DFT results

Rb4SSe in R-3m / PBEsol / electron effective mass: 0.32 electron masses